Computed values

| Compound | Space group | Case | Theory | Remark | E_form [eV] |
|---|---|---|---|---|---|
| rhombohedral SnSc₂Te₄ | R3̄m | neutral Sc on the Sn site (ScSn), pure-element reservoirs, 28-atom supercell | rev-vdW-DF2 | - | -1.4 |
| rhombohedral NaBiS₂ | R3̄m | neutral Na on the Bi site (NaBi), pure-element reservoirs, 28-atom supercell | LDA | doubtful: it includes the strain energy of another functional's geometry | 0.7 |
| trigonal MgPb₂SSe₂ | P3̄m1 | neutral S vacancy (VS), pure-element reservoirs, 24-atom supercell | PET-OMAD-S (machine-learned potential) | - | 2.3 |
| monoclinic Hg₄TiGeSe₈ | C2 | neutral Se vacancy (VSe) (site 3 of 4), pure-element reservoirs, 28-atom supercell | PET-OMat-S+D3(BJ) (machine-learned potential) | - | 1.7 |
| Hf2TiSe6 | C2/m | neutral Se vacancy (next to 1 Hf and 2 Ti), 27-atom cell, from the pure elements | optB88-vdW | doubtful: it includes the strain energy of another functional's geometry | 2.5 |
| trigonal PbSn₂SSe₂ | P3̄m1 | neutral Cu interstitial (Cuᵢ), pure-element reservoirs, 24-atom supercell | WC | doubtful: it includes the strain energy of another functional's geometry | 1.3 |
| rocksalt HfN | - | neutral H interstitial (Hᵢ), Hf-rich case, periodic cell with 32 atoms | PBEsol | - | 1.4 |
| rhombohedral ordered In₀.₅Ga₀.₅P₀.₅Sb₀.₅ | R3m | neutral Ga on the In site (GaIn), (0001) biaxial strain ε = -0.75% (indexed on the ordered crystal's axes), 28 atoms per cell, elemental reference states | revTPSS | doubtful: it includes the strain energy of another functional's geometry | -0.2 |
| CaF2-type CoSi₂ | - | neutral N interstitial (Nᵢ), pure-element reservoirs, 48-atom supercell | PET-MAD-S 1.6 (machine-learned potential) | - | 2.1 |
| In2Al3As2Sb3 | Cm | neutral Al vacancy (site 1 of 3), 30-atom cell, from the pure elements | r2SCAN | doubtful | 3.2 |
| enargite-type Cu₃PS₄ | - | neutral P self-interstitial (Pᵢ), pure-element reservoirs, 32-atom supercell | PBE | - | 2.1 |
| Zr3N4 | I-43d | neutral Li interstitial, 28-atom cell, Zr-rich | PBE | doubtful: it includes the strain energy of another functional's geometry | 0.9 |
| ReRuB4 | P-6m2 | neutral B vacancy (site 1 of 2), 24-atom cell, from the pure elements | r2SCAN | - | 2.4 |
| zincblende GaP | F4̄3m | neutral P vacancy (VP), P-rich case, periodic cell with 32 atoms | PBE | - | 3.5 |
| C49 HfSi2 | Cmcm | neutral Si vacancy (next to 6 Hf and 2 Si), 30-atom cell, Hf-rich | PBEsol | - | 0.1 |
| trigonal ordered Mg₀.₅Zn₀.₅O | P3m1 | neutral Mg vacancy (VMg) (site 3 of 3), pure-element reservoirs, 48-atom supercell | PBEsol | - | 8.3 |
| orthorhombic TaNb₂CN₂ | Immm | neutral Nb vacancy (VNb), pure-element reservoirs, 30-atom supercell | r2SCAN | doubtful: the cells may differ in a second way, such as a distortion that only some of them made, so their differences needn't come from the stated change | 0.7 |
| hexagonal ordered W₀.₅Mo₀.₅SeTe | P6̄m2 | neutral W self-interstitial (Wᵢ), pure-element reservoirs, 24-atom supercell | PET-OMat-S (machine-learned potential) | doubtful: it includes the strain energy of another functional's geometry | 4.3 |
| tetragonal CdMg₂O₃ | I4̄m2 | neutral Mg vacancy (VMg), pure-element reservoirs, 30-atom supercell | PBE | - | 8.2 |
| monoclinic ordered InAs₀.₇₅Sb₀.₂₅ | Cm | neutral Sb on the As site (SbAs) (site 2 of 4), pure-element reservoirs, 32-atom supercell | PET-OMat-S (machine-learned potential) | - | 0.3 |
| M'-YTaO₄ | P2/c | neutral O vacancy (VO) (4-fold site), pure-element reservoirs, 24-atom supercell | PBE | - | 5.9 |
| hexagonal Li₁₁Mg | P6̄m2 | neutral Li vacancy (VLi) (site 2 of 6), Li-rich case, periodic cell with 48 atoms | PBE | doubtful: it includes the strain energy of another functional's geometry | 0.5 |
| hexagonal LiHg₃ | P6₃/mmc | neutral Hg on the Li site (HgLi), Hg-rich case, periodic cell with 24 atoms | r2SCAN | - | 0.4 |
| trigonal ordered Hf₀.₅Zr₀.₅N | P3̄m1 | neutral Hf vacancy (VHf) (site 2 of 2), pure-element reservoirs, 36-atom supercell | PBEsol | doubtful | 2.7 |